First-principles data

DFT-PBE run on RuPt2 [Immm], neutral Pt-on-Ru antisite, 27-atom cell, Pt-rich finished: formation energy = 0.03 eV
DFT-PBE run on Hf3CN2 [I4/mmm], neutral N vacancy, 30-atom cell, from the pure elements finished: formation energy = 3.39 eV
DFT-PBEsol run on In4NP2As [R3m], neutral In vacancy (next to 1 N), 32-atom cell, from the pure elements (remark: doubtful: it includes the strain energy of another functional's geometry) finished: formation energy = 4.25 eV
MACE-MPA-0+D3(BJ) (machine-learned potential) run on LaZnPO [P4/nmm], neutral P vacancy, under -2.4% of biaxial strain in the (001) plane (on the ordered crystal's own axes), 32-atom cell, from the pure elements finished: formation energy = 2.20 eV
DFT (r2SCAN) run on CSi7 [Amm2], neutral Si vacancy (site 2 of 5), 32-atom cell, C-rich finished: formation energy = 2.12 eV
PBEsol+D3(BJ) run on InPS4 [I-4], neutral S interstitial, 30-atom cell, from the pure elements (remark: doubtful: it includes the strain energy of another functional's geometry) finished: formation energy = 0.21 eV
SevenNet-0 (machine-learned potential) run on calcium nitride fluoride (Ca2NF) [R-3m, No. 166], neutral nitrogen vacancy (VN), 28-atom cell, from the pure elements finished: formation energy = 2.86 eV
PBE+D3(BJ) run on HfZrS4 [P-3m1, No. 164], neutral sulfur vacancy (VS) (next to 3 Hf), under +1.5% of biaxial strain in the (0001) plane, 24-atom cell, from the pure elements finished: formation energy = 4.38 eV
SCAN run on rhenium (Re) [P63/mmc, No. 194], neutral native rhenium interstitial (Re_{i}), 36-atom cell, from the pure elements (remark: doubtful: it includes the strain energy of another functional's geometry) finished: formation energy = 5.41 eV
PET-OMat-S (machine-learned potential) run on Hf3ZrMoWN6 [R3, No. 146], neutral zirconium vacancy (VZr), 48-atom cell, from the pure elements (remark: doubtful: the cell's symmetry or starting geometry may have kept it from a lower structure) finished: formation energy = 1.14 eV
PET-OMAD-S (machine-learned potential) run on cubic zirconium(III) nitride, neutral zirconium vacancy (VZr), 54-atom cell, N-rich finished: formation energy = -0.53 eV
DFT-PBEsol run on MgHgSeTe [R3m], neutral Mg-on-Te antisite, 28-atom cell, from the pure elements finished: formation energy = 1.07 eV
DFT-PBEsol run on TaNb3N4 [P-6m2, No. 187], neutral nitrogen vacancy (VN) (next to 6 Nb), 32-atom cell, from the pure elements finished: formation energy = 3.25 eV
PET-MAD-S 1.6 (machine-learned potential) run on YNbSi4 [Amm2], neutral C interstitial, 30-atom cell, from the pure elements finished: formation energy = 2.21 eV
DFT-PBE run on TaWS2Se2 [P3m1, No. 156], neutral tantalum-on-tungsten antisite (TaW), 24-atom cell, from the pure elements (remark: doubtful: it includes the strain energy of another functional's geometry) finished: formation energy = -0.82 eV
DFT-PBE run on Ni2B [I4/mcm], neutral N interstitial, 24-atom cell, Ni-rich finished: formation energy = 2.06 eV
DFT-PBE run on MoRu [P-6m2, No. 187], neutral molybdenum vacancy (VMo), 36-atom cell, Ru-rich finished: formation energy = 2.61 eV
SCAN run on SnSiO4 [P-421m, No. 113], neutral tin-on-silicon antisite (SnSi), 24-atom cell, from the pure elements (remark: doubtful: it includes the strain energy of another functional's geometry) finished: formation energy = 4.05 eV
PET-OMat-S (machine-learned potential) run on Cd4HgSe2Te3 [Imm2, No. 44], neutral mercury-on-cadmium antisite (HgCd) (site 2 of 4), 30-atom cell, from the pure elements finished: formation energy = 0.74 eV
DFT-PBE run on half-Heusler YPdSb [F-43m, No. 216], neutral native palladium interstitial (Pd_{i}), 24-atom cell, from the pure elements finished: formation energy = 0.39 eV
MACE-MPA-0 (machine-learned potential) run on hexagonal iron monogermanide [P6/mmm, No. 191], neutral germanium vacancy (VGe) (site 2 of 2), 36-atom cell, Ge-rich finished: formation energy = 2.11 eV
MACE-MPA-0 (machine-learned potential) run on Ge3SSeTe [Cm, No. 8], neutral germanium-on-tellurium antisite (GeTe), 24-atom cell, from the pure elements finished: formation energy = 1.10 eV
DFT-PBEsol run on trimagnesium diarsenide (Mg3As2) [P42/nmc, No. 137], neutral magnesium vacancy (VMg) (site 3 of 3), 40-atom cell, Mg-rich finished: formation energy = 3.31 eV
DFT-PBEsol run on tetraindium tritelluride (In4Te3) [R-3m, No. 166], neutral indium vacancy (VIn) (next to 3 In and 3 Te), 28-atom cell, In-rich (remark: doubtful) finished: formation energy = 0.55 eV